Computed values

[DD-PBE0 on HSE06 geometries] ZrHfO₄ (space group Pc), substitutional aluminum on the hafnium site complexed with substitutional nitrogen on the oxygen site (AlHf–NO), polar orthorhombic phase, Hf and Zr in alternate (001) planes, charge +3, spin 1/2, on the O site with 2 Hf and 1 Zr at a mean 2.11 Å, about C1 symmetry, nucleus: Zr with 7 O at 2.09 to 2.28 Å, 3.19 Å from the atom with the most spin: ⁹¹Zr quadrupole coupling constant C_Q = -30.7 MHz, net unpaired spin inside the atomic Voronoi polyhedron = 0.006 electrons